First-principles data

RS-DDH predicts that the neutral Br$_{i}$ defect in tetragonal MoOBr$_{4}$ (I4) (30-atom cell) has a theoretical widest gap near the Fermi level of 0.480 eV, a theoretical gap between filled and empty levels of 0.292 eV, a net spin moment of the cell of 1 μB and a largest spin moment on one atom of 0.384 μB.

DFT-LDA predicts that monoclinic ThSe$_{2}$Cl$_{2}$ (C2/m) has a theoretical widest gap near the Fermi level of 0.956 eV and a theoretical gap between filled and empty levels of 0.956 eV.

HSE06 hybrid DFT gives orthorhombic HfTiGe$_{2}$O$_{8}$ (Imm2) a theoretical widest gap near the Fermi level of 3.410 eV and a theoretical gap between filled and empty levels of 3.410 eV.

HSE06 hybrid DFT gives the As$_{Ge}$ defect (6-fold site) in monoclinic CaGe$_{2}$O$_{5}$ (12.5% As) a theoretical widest gap near the Fermi level of 3.170 eV and a theoretical gap between filled and empty levels of 0.000 eV.

ωB97X predicts that the Hg$_{Zn}$ defect (site 5 of 5) in monoclinic CdZn$_{5}$Se$_{4}$Te$_{2}$ (Cm) (1 in 15) has a theoretical widest gap near the Fermi level of 5.982 eV and a theoretical gap between filled and empty levels of 5.982 eV.

HSE06 hybrid DFT predicts that the neutral v$_{K}$ defect in monoclinic KCu$_{2}$TaSe$_{4}$ (Pm) (32-atom cell) has a theoretical widest gap near the Fermi level of 2.526 eV and a theoretical gap between filled and empty levels of 0.000 eV.

PBEsol+SOC gives cubic silver tetracyanoborate (AgBC$_{4}$N$_{4}$) (P-43m) a theoretical widest gap near the Fermi level of 4.164 eV and a theoretical gap between filled and empty levels of 4.164 eV.

DFT-LDA gives monoclinic SrPb$_{2}$O$_{2}$Cl$_{2}$ (C2/m) a theoretical widest gap near the Fermi level of 2.287 eV and a theoretical gap between filled and empty levels of 2.287 eV.